Computed values

Ta2BP in R-3m, no. 166 by DFT (PBEsol) (remark: without LO-TO splitting) => highest Γ-point phonon frequency 640 1/cm
W3MoS6Se2 in Cm, no. 8 by MACE-MPA-0+D3(BJ) (machine-learned potential) (remark: without LO-TO splitting) => highest Γ-point phonon frequency 426 1/cm
NaGdSSe in R3m, no. 160 by SevenNet-0 (machine-learned potential) (remark: without LO-TO splitting) => highest Γ-point phonon frequency 228 1/cm
Mg4ZnO5 in Immm by DFT (PBE) (remark: without LO-TO splitting) => highest Γ-point phonon frequency 597 1/cm
ZrSiC2 in P6_3mc, no. 186 by PET-OMAD-S (machine-learned potential) (remark: without LO-TO splitting) => highest Γ-point phonon frequency 813 1/cm
WMo2Si6 in C222, no. 21 by PET-OMat-S (machine-learned potential) (remark: without LO-TO splitting) => highest Γ-point phonon frequency 414 1/cm
In3NPAs in Cm, no. 8 by MACE-MPA-0+D3(BJ) (machine-learned potential) (remark: without LO-TO splitting) => highest Γ-point phonon frequency 479 1/cm
FeCo2Ni3 in C2/m, no. 12 by MEAM (force field) (remark: without LO-TO splitting) => highest Γ-point phonon frequency 301 1/cm
InGaSb2 in Cm, no. 8 by MACE-MPA-0 (machine-learned potential) (remark: without LO-TO splitting) => highest Γ-point phonon frequency 118 1/cm
Co3Pd in Imm2, no. 44 by MEAM (force field) (remark: without LO-TO splitting) => highest Γ-point phonon frequency 327 1/cm
Zr2N2ClBr in R3m, no. 160 by PBE+D3(BJ) (remark: without LO-TO splitting) => highest Γ-point phonon frequency 604 1/cm
HfMoN2 in P-6m2, no. 187 by PET-OMat-S (machine-learned potential) (remark: without LO-TO splitting) => highest Γ-point phonon frequency 561 1/cm